Simulation summary

formula; space group; system; functional; remark; result
bare C54-TiSi2(001); -; "reaction Hf(NMe2)4 → Hf(NMe2)3* + NMe2* (Hf(NMe2)4 = tetrakis(dimethylamido)hafnium) at a full inhibitor layer of trimethoxy(propyl)silane (bound by Si(nPr)(OMe)3 → SiC5H13O2* + CH3O*; 1.3 per nm²), less one molecule per cell,, 1.57 nm² cell, gas at 10 Pa"; transition-state theory on r²SCAN+rVV10; "not checked against measurements; the product can fall back, so it assumes a further step that takes 1 s; the slab has a lower form; with estimated vibrations"; "log10 of the net rate per site in s⁻¹, ignoring competing reactions (150 °C) -2.5; log10 of the net rate per site in s⁻¹, ignoring competing reactions (250 °C) -1.7; log10 of the net rate per site in s⁻¹, ignoring competing reactions (350 °C) -1.2"
extra Cu atom in OSG (SiCOH) with a CH3:Si ratio of 1:3; -; average of the lowest-energy sites of the cells; PBEsol on r²SCAN geometries; "not checked against measurements; the glass is a bond-switching model; inside a band"; transition level above valence band (+2/+1) -0.42 eV
B1 zirconium nitride; -; diffusion of Zr-site Ta via Zr vacancies, path: the lowest for long-range travel; RPBE; "a rival form or path lies close; not checked against measurements"; "lowest principal value of the saddle's elastic dipole less the ground state's orientation average (positive if it expands the crystal) 6.9 eV; middle principal value of the saddle's elastic dipole less the ground state's orientation average (positive if it expands the crystal) 9.9 eV; highest principal value of the saddle's elastic dipole less the ground state's orientation average (positive if it expands the crystal) 27.3 eV"
fluorine-terminated rutile SnO2(110) at 9.3 F nm⁻²; -; reaction Sn* + F* + Sn(acac)2(g) → Sn(acac)* + SnF(acac)(g) at a top Sn atom (originally bonded to 5 O and 1 F), 1.29 nm² surface cell; HSE06-D3(BJ)//r²SCAN+rVV10; "not checked against measurements; sensitive to the slab's thickness"; reaction energy of the ligand's uptake -0.18 eV
free-standing α-Al2O3(11-20) thin film (corundum, R-3c, 6 cation layers); -; indexed with a = 4.8 Å, b = 4.8 Å, c = 13.0 Å, slab cell relaxed in plane, per-area values normalized to the as-cut area, no adsorbates; one-shot HSE06 on r²SCAN+rVV10 orbitals and geometries; not checked against measurements; "surface energy (mean of both faces) 2.10 J/m²; energy relative to the bulk α (corundum, R-3c) phase 389.0 meV per cation"
Ir(CH3)F5 adsorbed on Al/Ir-terminated IrAl(110); -; -; RPBE//rev-vdW-DF2; the same calculation in rev-vdW-DF2 missed its lab check; formation energy (against Ir(s), CH4(g), HF(g) and H2(g)) 3.10 eV
the reactant complex of the gas-phase protolysis Ru(dmpd)2 + HCOOH → Ru(HCOO)(dmpd) + Hdmpd; -; "singlet; Hdmpd: 2,4-dimethyl-1,3-pentadiene, dmpd: 2,4-dimethylpentadienyl"; PBE0-D3(BJ)//ωB97X-D3(BJ); not checked against measurements; enthalpy at 298 K relative to the separated reactants -34.5 kJ/mol
OH-terminated α-cristobalite SiO2(101) with 4.9 single Si-OH groups per nm²; -; "band of the O-H stretch of OH bonded to Hf (the highest in wavenumber of 3 such; one mode per cell) at the reacting site before the step Hf-O-H* + ZrCl4 → Hf-O-ZrCl3* + HCl (earlier: HfCl4 binds at O-H and loses Cl as HCl, then H2O replaces the grafted group's Cl with OH, releasing HCl (three times)), cell area 1.6 nm²"; GGA-PBEsol; "not checked against measurements; rough, from few k-points"; infrared intensity (per cell, summed over both in-plane directions) 78 km/mol
monoclinic hafnium oxide; P2_1/c, #14; Sc-on-Hf substitution, defects of charge -1 at 1×10²⁰ cm⁻³, no scattering by free electrons or holes, mean over crystal directions; PBEsol (partly with r²SCAN force constants) + T-matrix and Boltzmann transport; "the same calculation in r2SCAN missed its lab check on dopants that give free carriers; the defect's scattering is probably a little low; the host's anharmonic force constants fit less well than usual"; "reduction of the lattice thermal conductivity at 300 K 6.7 %; added thermal resistivity at 300 K 5.5 m K/kW"
indium phosphide; -; Si-on-P substitution, defect charge -1, carrier-phonon scattering not included; r²SCAN + T-matrix and Boltzmann transport; "this method missed its lab check on dopants that give free carriers; the defect's scattering is probably a little low; the change in the bonds probably reaches beyond the atoms calculated"; "threshold defect concentration (lowering the lattice thermal conductivity at 300 K by 10%) 3.2e+19 cm⁻³; threshold defect concentration (lowering the lattice thermal conductivity at 300 K by 50%) 5.4e+20 cm⁻³"
the reaction C2H5* → CH3CH* + H* on Al-terminated γ-TiAl(110); -; -; r²SCAN+rVV10//rev-vdW-DF2; "the same calculation in rev-vdW-DF2 missed its lab check; the slab's lower magnetic state isn't used"; activation barrier from the adsorbed reactant 0.69 eV
wz-AlN:Sr,Ge with 8.33% Sr and 8.33% Ge as percentages of all cation sites; -; zero pressure, one Al40Sr4Ge4N48 SQS; HSE; this method missed its lab check; calculated band gap (counting any defect levels) 3.61 eV
pristine copper (111) surface; -; one impact of a neutral 5 eV F atom, normal incidence, aimed 0.1 Å from the topmost Cu atom, impact parameters 0.10 Å to top-layer Cu and 1.36 Å to Cu lying 2.1 Å below the top, slab temperature 0 K, depth measured from the topmost host atom (negative above it); r²SCAN molecular dynamics; one trajectory, not a mean; "depth of the projectile (at 1.1 fs) -2.81 Å; depth of the projectile (at 8.4 fs) -2.18 Å; depth of the projectile (at 15.2 fs) -1.55 Å; depth of the projectile (at 20.1 fs) -1.27 Å; depth of the projectile (at 29.2 fs) -1.63 Å; depth of the projectile (at 40.9 fs) -2.23 Å"
In-Ga-Zn oxide (amorphous, 4:1:1 metal atomic ratio); -; O atom (bonded to 3 In and 1 Ga at 1.90 to 2.30 Å), defect-free quenched configuration #4; r²SCAN with semicore states; "such values missed their lab check; a learned potential made the glass"; quadrupole coupling C_Q of ¹⁷O 2.00 MHz
gas-phase reaction Fe(C5Me5)2 → Fe(C5Me5) + C5Me5; -; -; a collision-limit estimate on ωB97M(2)//PBE0-D3(BJ); "not checked against measurements; the functionals disagree widely; far from the other functionals"; "log10 of an upper bound on the high-pressure rate constant in s⁻¹ (200 °C) -47.8; log10 of an upper bound on the high-pressure rate constant in s⁻¹ (300 °C) -35.3; log10 of an upper bound on the high-pressure rate constant in s⁻¹ (400 °C) -26.5"
magnesium oxide; -; C-on-O substitution, charge 0, spin 1, about D3d symmetry, nucleus: O with 6 Mg at 2.10 Å, 5.95 Å from the atom with the most spin, mean of 6 alike; r²SCAN on HSE06 geometries; -; "quadrupole coupling eQVzz/h of ¹⁷O -0.02 MHz; net spin on the atom (in its Voronoi cell) 0.002 electrons"
Si(110), with one H on each top Si atom, after replacing 9.6 H per nm² by Cl; -; 1.25 nm² cell; RPBE//r²SCAN+rVV10; r2SCAN+rVV10 missed its lab check on level shifts; shift of the vacuum level from the unmodified surface (against the potential deep in the slab) 1.13 eV
In-Ga-Zn oxide (amorphous, 4:2:3 metal atomic ratio); -; "H atom (neighbours In at 2.00 Å (which has 4 O), In at 2.01 Å (5 O), In at 2.32 Å (4 O); nearest O at 2.64 and 2.70 Å) at interstitial H (charge -1; as H on metal; nearest metals In at 2.0 Å, In at 2.0 Å, In at 2.3 Å, Zn at 3.0 Å and Zn at 3.0 Å)"; LAK on r²SCAN geometries; "such values missed their lab check, which had only other elements; a learned potential made the glass; usually not the lowest form at this charge; includes a lasting rearrangement of the glass"; "quadrupole coupling C_Q of ²H 0.041 MHz; field-gradient asymmetry η 0.59"
Pca2_1 Hf0.5Zr0.5O2 (011) slab in vacuum (8 cation layers); -; polar axis c, Hf and Zr in alternate planes, with 1 × (O replaced by N on the positive face and H⁺ added on the negative face) per 37 Å² cell; r²SCAN+rVV10; not checked against measurements; "polar displacement in the film's middle as a share of the bulk's (along the bulk's direction) 102 %; polar displacement of the cations relative to the anions in the film's middle (in-plane magnitude) 0.207 Å; polar displacement of the cations relative to the anions in the film's middle (toward the positive face) 0.208 Å"
L12 Pd3Sn; Pm-3m; -; PBEsol + Boltzmann transport with electron-phonon scattering; the same calculation in r2SCAN missed its lab check; "phonon-limited resistivity at 295 K 32.5 μΩ cm; electron mean free path at 295 K, as ρλ over the phonon-limited resistivity 17.1 nm"
hydrogen-containing amorphous carbon (36 at.% H, cell formula C96H54); -; reaction C=C + HF → C(F)-CH of one molecule with one C=C bond, at one 1.32 Å bond picked as typical, with the attacked C bonded to 3 C, and the double bond's other C to 3 C at angles of 116° and 126° to the bond; r²SCAN+rVV10; the glass is a bond-switching model; "zero-point correction to the energy of the molecule beside the bond before it reacts (relative to the free gas and the empty glass) 0.05 eV; zero-point correction to the transition-state energy (relative to the free gas and the empty glass) -0.01 eV; zero-point correction to the reaction energy (from the free gas and the empty glass) 0.15 eV"
nickel on the Si sublattice at the Σ11 (113)[1-10] symmetric tilt grain boundary in fluorite CoSi2; -; boundary loaded with 1.07 solute atoms per nm²; LAK + Landauer transport; "the same calculation in r2SCAN missed its lab check on pure metals' clean boundaries; may not be converged"; "specific resistance added to the clean boundary's -0.36 fΩ m²; specific resistance 1.70 fΩ m²; mean electron reflection probability 57.5 %; Landauer conductance per area 0.3379 ×10¹⁵ S/m²"
Mg–Ag pair (neutral atoms, isolated); -; lowest-energy spin-unrestricted solution found; scalar-relativistic Hartree-Fock; unlike r2SCAN's; "net number of unpaired spins (0.7 Å apart) 3; net number of unpaired spins (1 Å apart) 3"
reaction Ru(cod)(CO)3(g) + 2 H2(g) → Ru(s) + 4 C2H4(g) + 3 CO(g); -; cod: 1,5-cyclooctadiene; r²SCAN+rVV10//rev-vdW-DF2; this method missed its lab check, putting depositions too far uphill; "electronic reaction energy 4.02 eV; reaction free energy with each gas at 1 bar (200 °C) 0.48 eV; reaction free energy with each gas at 1 bar (300 °C) -0.24 eV; reaction free energy with each gas at 1 bar (400 °C) -0.94 eV"
titanium monosilicide; Pnma, #62; Ge-on-Ti substitution; GGA-PBEsol; not checked against measurements; "formation energy relative to that of Ge's most stable site (extreme Ti-rich limit, where a native defect costs no energy) 6.51 eV; formation energy relative to that of Ge's most stable site (extreme Si-rich limit, where a native defect costs no energy) 0.00 eV; formation energy relative to that of Ge's most stable site (chemical potentials midway between their two extremes) 3.17 eV"
Mo adatom (on S face) on free-standing Janus 2H-MoSSe monolayer; -; -; rev-vdW-DF2; "the same atoms are lower as another defect; such values missed their lab check"; "transition level above valence band (+1/0) 0.86 eV; transition level below conduction band (+1/0) 0.76 eV; transition level relative to the vacuum level (+1/0) -5.01 eV; transition level above valence band (0/-1) 1.64 eV; transition level below conduction band (0/-1) -0.03 eV; transition level relative to the vacuum level (0/-1) -4.22 eV"
hydrogen interstitial (H_i) in amorphous Sn-Zn oxide with Sn:Zn = 1:2; -; total charge 0, r(Zn–H) = 1.67 Å, r(H···O) = 2.53 Å to the nearest O; r²SCAN; a learned potential made the glass; Bader charge of H -0.08 e
bare NiAl(110); -; "I atom (bonded to Si; one of 3 alike) of intact adsorbed SiI4, coverage 1.08 per nm²"; RPBE ΔSCF on r²SCAN+rVV10 geometries; "not checked against measurements; at best metastable, as a reacted form is lower"; core-level I 3d5/2 binding-energy shift (relative to I bonded to Si in gaseous SiI4, after adding the adsorbate-free surface's work function) -1.84 eV
amorphous In-Ga mixed oxide with a molar In-to-Ga ratio of 1:1; -; O atom (bonded to 3 Ga at 1.83 to 1.94 Å), defect-free quenched configuration #2; r²SCAN; "such values missed their lab check; a learned potential made the glass"; "quadrupole coupling C_Q of ¹⁷O 5.43 MHz; field-gradient asymmetry η 0.32"
aqueous cleavage of the Si-As bond of Si(OH)3-AsH2 (a cluster model of arsenic-doped silicon) by HF2⁻; -; 3 additional explicit water molecules, 1 M etchant, associative mechanism; ωB97M-V/SMD//B3LYP-D4; this method missed its lab check; electronic energy of the product complex relative to the separated reactants -139.6 kJ/mol
amorphous In-Ga-Zn oxide (In:Ga:Zn = 2:1:1); -; Zn atom (bonded to 5 O at 1.85 to 2.49 Å), defect-free, quenched sample 7; r²SCAN with semicore states; "such values missed their lab check; a learned potential made the glass"; quadrupole coupling C_Q of ⁶⁷Zn -37.8 MHz
hafnium silicate; I4_1/amd, #141; defect pair of a N-on-O substitution and a N-on-O substitution, charge 0, atom: N with 1 N at 1.53 Å, 1 Si at 1.73 Å and 2 Hf at 2.23 to 2.24 Å, part of the defect; r²SCAN; -; Bader charge of N (ground state) -1.34 e